{"compound": "K2CoTe2", "space_group": "#72", "method": "DFT-r2SCAN", "formation enthalpy [eV per atom]": -0.82}